Simulation summary

PET-OMat-S (machine-learned potential) predicts that Fe₄B₃ (space group C2/c) (remark: without LO-TO splitting) has a highest phonon wavenumber at q = 0 (without LO–TO splitting) of 745 1/cm.
SevenNet-l3i5 (machine-learned potential) predicts that TiIrO₄ (space group Cmmm) (remark: without LO-TO splitting) has a highest phonon wavenumber at q = 0 (without LO–TO splitting) of 730 1/cm.